DFT-PBEsol gives SrMoF6 (P312) (-0.8% biaxial strain in the (11-20) plane) (remark: without LO-TO splitting) a highest zone-center phonon of 609 cm-1.
PET-OMat-S (machine-learned potential) gives Al2BP3 (#119) a volume of 17.6 Å³/atom.
DFT-PBEsol gives Mg4Sr3Ba (#229) a density of states within about 0.4 eV of the Fermi level of 0.895 states/eV per atom, a shear modulus (Hill average) of 11.24 GPa, a Young's modulus (Hill average) of 28.41 GPa, a highest zone-centre vibration of the computed cell of 170.2 cm⁻¹, an energy of mixing from BaMg and SrMg in the Pmma structure of 4.439 meV/atom and a Poisson's ratio (Hill average) of 0.265.
PET-MAD-S 1.6 (machine-learned potential) predicts that Sr2NF (R-3m) (remark: without LO-TO splitting) has a highest zone-center phonon of 428 cm-1.
r2SCAN+D3(BJ) predicts that TeSe2 (#5) (-1.5% isotropic strain within the (010) plane) has a density of 5.544 g/cm³ and a strain normal to the (010) plane of 1.829 %.
DFT-PBEsol gives SrGeN2O8 (#12) a formation energy of -0.91 eV/atom.
DFT-HSE06 gives wurtzite magnesium selenide (+1.2% isotropic strain within the (11-20) plane) a calculated band gap of 3.60 eV. Experimentally, unstrained MgSe (zinc blende, F-43m) has a band gap of 4.05 eV (300 K).
MACE-MPA-0 (machine-learned potential) predicts that PdInCu (#11) has a volume of 16.1 Å³/atom.
DFT (LDA) predicts that Cu3KS2 (#164) (remark: doubtful: it relaxed to a cell whose proportions differ from the given one's by over 8%) has a formation energy of -0.46 eV/atom.
DFT-PBEsol predicts that AlCuNi2 (#139) (remark: without LO-TO splitting) has a highest zone-center phonon of 335 cm-1.
AM05 gives Ga2CuPd (#123) a density of states within about 0.2 eV of the Fermi level of 0.220 states/eV per atom and a mean Fermi velocity of 11.06 10⁵ m/s.
MACE-MPA-0 (machine-learned potential) predicts that PbSn2Si (#122) (-2% strain applied along the [110] axis) has an energy relative to the unstrained cell of 0.922 meV/atom and a uniaxial stress, positive in tension of -0.450 GPa.